Calculated properties

| crystal | functional | remark | highest Γ-point phonon frequency [cm^-1] |
|---|---|---|---|
| orthorhombic perovskite GaLaO3 | PET-MAD-S 1.6 (machine-learned potential) | without LO-TO splitting | 694 |